{"formula": "MgPt9Al2", "sg": "P4/mmm", "case": "neutral Al vacancy, 48-atom cell", "xc": "DFT (PBEsol)", "density of states within about 0.4 eV of the Fermi level [states/eV per atom]": 0.681}
{"formula": "Ta5Mo", "sg": "P4/mmm", "case": "(110) surface, 9.2 Å film", "xc": "r2SCAN+SOC", "remark": "doubtful: it includes the strain energy of another functional's geometry", "surface energy [J/m²]": 2.6}
{"formula": "AlIrLa", "case": "(010) film, film thickness ~8 Å, plane indexed on the ordered lattice, Sb replacing the outermost Al atoms", "xc": "DFT (PBEsol)", "density of states within about 0.2 eV of the Fermi level [states/eV per atom]": 0.564}
{"formula": "RbScS2", "sg": "R-3m", "case": "(11-20) surface, 11.4 Å film", "xc": "HSE06 hybrid DFT", "calculated smallest direct gap [eV]": 2.958}
{"formula": "rhombohedral Ba2Ga6PdPt", "sg": "No. 166", "xc": "r2SCAN meta-GGA", "density of states within about 0.4 eV of the Fermi level [states/eV per atom]": 0.262}
{"formula": "orthorhombic BiScTe3Y3", "sg": "No. 38", "xc": "DFT-LDA", "volume [Å³ per atom]": 27}
{"formula": "rhombohedral Al2B2CaO7", "sg": "No. 155", "case": "Al-site Cd (CdAl), 1 out of 8", "xc": "r2SCAN meta-GGA", "lattice constant a [Å]": 4.816, "lattice constant c [Å]": 23.81, "mean distance from the doped site to its 4 nearest neighbours [Å]": 2.106, "change in volume per atom [%]": 1.552}
{"formula": "cubic Ca2O7Ta2", "sg": "No. 227", "case": "Ca-site Na (NaCa), 1 out of 8", "xc": "HSE06 hybrid DFT", "calculated widest gap near the Fermi level [eV]": 2.915, "calculated gap between filled and empty levels [eV]": 0.982, "net spin moment of the cell [μB]": 1, "largest spin moment on one atom [μB]": 0.395}
{"formula": "monoclinic CuSScSe", "sg": "No. 12", "case": "(100) slab, 12.4 Å thick layer", "xc": "r2SCAN+D3(BJ)", "surface energy [J/m²]": 0.6}
{"formula": "Al4TeS3", "sg": "Pm-3m", "xc": "r2SCAN-L", "energy of formation [eV per atom]": -0.4}
{"formula": "orthorhombic Al2FeMn", "sg": "No. 63", "case": "(110) slab, 8.1 Å thick layer", "xc": "HSE06 hybrid DFT", "net moment [μB per atom]": 1.5}
{"formula": "tetragonal Ag3Co3CuIr", "sg": "No. 115", "xc": "DFT (PBEsol)", "lattice constant a [Å]": 3.854, "lattice constant c [Å]": 7.220}
{"formula": "SrLaPt2P2", "sg": "P63/mmc", "xc": "SOGGA", "density of states within about 0.4 eV of the Fermi level [states/eV per atom]": 0.376}
{"formula": "tetragonal NiPt2", "sg": "No. 141", "case": "(001) slab, 5.7 Å thick layer", "xc": "SevenNet-l3i5 (machine-learned potential)", "surface energy [J/m²]": 1.9}
{"formula": "triclinic AsIn2N", "sg": "No. 1", "case": "neutral vacancy on the In sublattice (VIn) (site 6 of 6), 24 atoms/cell", "xc": "r2SCAN meta-GGA", "remark": "doubtful: the result may have an error that comes from the set-up or the analysis", "mean outward shift of the defect site's first shell of neighbours [Å]": 0.423}
{"formula": "rhombohedral AgAu2Mg4Rh", "sg": "No. 166", "case": "Mg-site Sn (SnMg) (next to 3 Ag, 4 Au, 6 Mg and 1 Rh), 1 out of 16", "xc": "r2SCAN meta-GGA", "lattice constant a [Å]": 4.556, "lattice constant c [Å]": 22.61, "mean distance from the doped site to its 14 nearest neighbours [Å]": 3.047, "change in volume per atom [%]": 1.109}
{"formula": "monoclinic Hf6N7Zr", "sg": "No. 12", "case": "neutral Zr-on-Hf antisite (ZrHf) (site 3 of 3), 42 atoms/cell", "xc": "r2SCAN+SOC", "density of states within about 0.4 eV of the Fermi level [states/eV per atom]": 0.301}
{"formula": "monoclinic Cd3Se2Te", "sg": "No. 9", "case": "(010) slab, 11.4 Å thick layer", "xc": "DFT (PBEsol)", "electron affinity [eV]": 4.4}
{"formula": "tetragonal Ca5Ge3H", "sg": "No. 140", "case": "neutral interstitial H (H_i), 36 atoms/cell", "xc": "r2SCAN+SOC", "density of states within about 0.4 eV of the Fermi level [states/eV per atom]": 0.432}
{"formula": "monoclinic CoCu6Ni4Ru", "sg": "No. 8", "xc": "DFT (PBEsol)", "density [g/cm³]": 9.685, "mean distance to the nearest neighbour [Å]": 2.465, "lattice constant a [Å]": 8.662, "lattice constant b [Å]": 4.984, "lattice constant c [Å]": 7.529, "β of the conventional cell [°]": 125.0}
{"formula": "orthorhombic GeScSe3", "sg": "No. 36", "case": "sheet, 1 layer thick", "xc": "r2SCAN+rVV10", "energy of formation [eV per atom]": -1.0}
{"formula": "monoclinic CaPdSi", "sg": "No. 14", "xc": "BEEF-vdW", "density of states within about 0.4 eV of the Fermi level [states/eV per atom]": 0.392}
{"formula": "cubic GaMgPd2", "sg": "No. 225", "case": "(110) slab, 4.4 Å thick layer", "xc": "DFT (PBEsol)", "work function [eV]": 4.1}
{"formula": "monoclinic Al4As3InP2", "sg": "No. 8", "case": "(010) slab, 8.0 Å thick layer", "xc": "DFT (PBEsol)", "surface energy [J/m²]": 0.8}